SrCaAu₂Zn₂ (space group P3̄m1); LDA; near-Fermi-level density of states (DOS, window half-width ≈ 0.2 eV): 0.572 states/eV per atom
Cu₂NiPbO₄ (space group P2/m), lattice fixed to that of Cu₂NiSnO₄; vdW-DF-cx; near-Fermi-level density of states (DOS, window half-width ≈ 0.2 eV): 0.152 states/eV per atom; spin polarization around the Fermi energy: 78.35 %; largest atomic spin magnetic moment: 1.447 μB
TiPtCuAl (space group F4̄3m), lattice fixed to that of TiNiCuAl; LDA; near-Fermi-level density of states (DOS, window half-width ≈ 0.2 eV): 0.349 states/eV per atom; average electron speed at the Fermi level: 2.491 10⁵ m/s
rock-salt NbC (space group Fm-3m), +3.6% shear strain between [110] and [001]; vdW-DF3-opt1; near-Fermi-level density of states (DOS, window half-width ≈ 0.2 eV): 0.369 states/eV per atom; average electron speed at the Fermi level: 7.892 10⁵ m/s; total energy per atom referenced to zero strain: 7.520 meV/atom; shear stress σ_s: 6.171 GPa
HfFe₅ (space group F4̄3m), at 7.5 GPa; r2SCAN+SOC; near-Fermi-level density of states (DOS, window half-width ≈ 0.2 eV): 0.377 states/eV per atom; largest atomic spin magnetic moment: 3.013 μB; magnitude of the largest atomic orbital magnetic moment: 0.044 μB
SrPt2Hg3 (space group P6/mmm); mBEEF; near-Fermi-level density of states (DOS, window half-width ≈ 0.2 eV): 0.370 states/eV per atom
Ba₂AuCuP₂ (space group P6̄m2); HSE06; near-Fermi-level density of states (DOS, window half-width ≈ 0.2 eV): 0.045 states/eV per atom; polycrystalline shear modulus in the Voigt-Reuss-Hill approximation: 37.73 GPa; Hill-averaged Young's modulus: 94.03 GPa; C11: 123.8 GPa; C12: 38.63 GPa; C13: 35.42 GPa
SnWS4 (space group P2/m); r2SCAN+rVV10; near-Fermi-level density of states (DOS, window half-width ≈ 0.2 eV): 0.257 states/eV per atom
WSi (space group P4/nmm); PBEsol; near-Fermi-level density of states (DOS, window half-width ≈ 0.2 eV): 0.234 states/eV per atom; average electron speed at the Fermi level: 5.053 10⁵ m/s; polycrystalline shear modulus in the Voigt-Reuss-Hill approximation: 171.7 GPa; Hill-averaged Young's modulus: 421.0 GPa; C11: 395.9 GPa; C12: 181.5 GPa
ScRh₃B₂ (space group P6/mmm); r²SCAN; near-Fermi-level density of states (DOS, window half-width ≈ 0.2 eV): 0.393 states/eV per atom
BAl₃Sb₄ (space group R3m), at 1 GPa; SCAN; near-Fermi-level density of states (DOS, window half-width ≈ 0.2 eV): 0.031 states/eV per atom
Sc₄PdNi₂Cu (space group R3̄m); PBEsol; near-Fermi-level density of states (DOS, window half-width ≈ 0.2 eV): 0.656 states/eV per atom; polycrystalline shear modulus in the Voigt-Reuss-Hill approximation: 46.63 GPa; Hill-averaged Young's modulus: 123.3 GPa; C11: 177.3 GPa; C12: 85.86 GPa; C13: 81.98 GPa